Computed values

formula  space group  case  method  remark  result
Y3BePS4  P-43m  P-site C (C_P), 1 out of 4  DFT (PBE)  -  total spin moment per cell 1 μB; maximum atom-resolved spin moment 0.161 μB
ZrHf5N6  C2/m  -  DFT (PBEsol)  -  lattice constant a 5.513 Å; unit-cell parameter b 9.554 Å; lattice constant c 5.510 Å
AlGaP2(11-20) surface  R3m  t_film = 11.7 Å  PBE+D3(BJ)  doubtful: it includes the strain energy of another functional's geometry  surface energy σ 1.09 J m-2
Al4PAsSb2  R3m  (11-20) surface, 10.5 Å film  hybrid DFT (HSE06)  -  calculated E_g^dir 1.566 eV